DFT results

## GaAlS3, neutral Ga-on-Al antisite in a sheet, 20-atom supercell, elemental reference states
DFT-PBEsol results
formation energy: 1.34 eV

## MgHfNi4 in F-43m, neutral Ni vacancy, 24-atom cell, from the pure elements
mBEEF results
remark: doubtful: it includes the strain energy of another functional's geometry
formation energy: 2.10 eV

## GaAlAsSb in P-4m2, neutral Cu interstitial, 32-atom cell, from the pure elements
DFT-PBEsol results
formation energy: 1.42 eV

## NbMo2ReS8 in Pmm2, neutral Mo interstitial, 24-atom cell, from the pure elements
HSE06+D3(BJ) results
remark: doubtful: it includes the strain energy of another functional's geometry
formation energy: -0.11 eV

## Ti4C3O in Cmmm, neutral C vacancy (site 1 of 2), 32-atom supercell, elemental reference states
SevenNet-l3i5 (machine-learned potential) results
formation energy: 2.23 eV

## ZrTi2VS8 in P-1, neutral Ti vacancy (site 1 of 2), 36-atom supercell, elemental reference states
DFT (r2SCAN) results
formation energy: 6.53 eV

## CaCuAs in P31m, neutral Ca vacancy, 27-atom cell, from the pure elements
DFT-PBEsol results
formation energy: 3.36 eV

## Ga5Al2P7 in R3m, neutral P-on-Ga antisite (site 4 of 5), 42-atom supercell, elemental reference states
PET-OMat-S (machine-learned potential) results
formation energy: 2.59 eV

## ordered W0.5Mo0.5S0.5SeTe0.5 in P3m1, neutral Se-on-Te antisite (site 1 of 2), 48-atom supercell, elemental reference states
r2SCAN+D3(BJ) results
formation energy: -1.04 eV

## Cd4Zn3S6Se in R3m, neutral Cd vacancy (site 2 of 4), 42-atom cell, from the pure elements
PET-OMat-S (machine-learned potential) results
formation energy: 3.40 eV

## ordered Cd0.4Zn0.6S0.4Se0.6 in Cm, neutral Zn vacancy (next to 3 S and 1 Se), 30-atom supercell, elemental reference states
DFT (r2SCAN) results
formation energy: 4.06 eV

## SnSi5C4Ge2 in Pm, neutral Si vacancy (site 3 of 5), 24-atom cell, from the pure elements
mBEEF results
remark: doubtful: it includes the strain energy of another functional's geometry
formation energy: -0.80 eV

## Ti4TaN4 in I4/m, neutral Ta vacancy, 36-atom supercell, elemental reference states
PET-MAD-S 1.6 (machine-learned potential) results
formation energy: 2.29 eV

## Li3Tl in Fm-3m, neutral O interstitial, 32-atom cell, Li-rich
SevenNet-0 (machine-learned potential) results
formation energy: -3.13 eV

## Ga7P3As2Sb2 in P1, neutral Sb vacancy (site 2 of 2), 28-atom supercell, elemental reference states
hybrid DFT (HSE06) results
remark: doubtful: it includes the strain energy of another functional's geometry
formation energy: 2.92 eV

## ordered GaP0.875As0.125 in Fmm2, neutral interstitial P, 32-atom supercell, elemental reference states
PET-OMAD-S (machine-learned potential) results
formation energy: 3.03 eV

## ordered Hf0.75Ti0.25S1.75Se0.25 in Cm, neutral Se-on-S antisite (site 3 of 7), 36-atom supercell, elemental reference states
DFT (LDA) results
remark: doubtful: it includes the strain energy of another functional's geometry
formation energy: 0.60 eV

## Sr3Ag8In3 in C2/m, neutral In vacancy (next to 6 Ag and 2 In), 28-atom cell, from the pure elements
DFT (r2SCAN) results
formation energy: 1.02 eV

## Y2ScGa2 in P4/mbm, neutral Sc vacancy, 30-atom supercell, elemental reference states
r2SCAN-L results
remark: doubtful: it includes the strain energy of another functional's geometry
formation energy: 2.09 eV

## Ca6ZrSe8 in Fm-3m, neutral Se vacancy (5-fold site), 30-atom supercell, elemental reference states
DFT (r2SCAN) results
formation energy: 4.80 eV

## Nb6WIr in Amm2, neutral W-on-Ir antisite, 32-atom supercell, elemental reference states
hybrid DFT (HSE06) results
remark: doubtful: it includes the strain energy of another functional's geometry
formation energy: 1.92 eV

## La2AgAl7 in P-4m2, neutral interstitial La, 30-atom supercell, elemental reference states
PET-OMat-S (machine-learned potential) results
formation energy: 3.30 eV

## ordered Hf0.5Zr0.5Ge in R-3m, neutral Zr-on-Hf antisite, 28-atom supercell, elemental reference states
PET-OMat-S (machine-learned potential) results
formation energy: -0.32 eV

## ordered Ba0.5Ca0.5RuO4 in R-3, neutral O vacancy (3-fold site), 36-atom supercell, elemental reference states
r2SCAN+D3(BJ)-ATM results
remark: doubtful: it includes the strain energy of another functional's geometry
formation energy: 2.29 eV